Cu₂GeHgS₂Se₂ (Fmm2, no. 42); r2SCAN; rms displacement u_rms of Cu along [100] at T = 298 K 0.138 Å; b-axis RMS displacement of Cu at 298 K 0.126 Å; rms thermal displacement of Cu atoms parallel to c at 298 K 0.141 Å; rms displacement u_rms of Hg along [100] at T = 298 K 0.162 Å; b-axis RMS displacement of Hg at 298 K 0.135 Å; rms thermal displacement of Hg atoms parallel to c at 298 K 0.154 Å
Pm-3m LaPd₃ (100) on C2/m AlNbO₄ (001); r2SCAN+rVV10 (remark: this method failed a lab check: work of separation); ideal work of separation 0.95 J/m²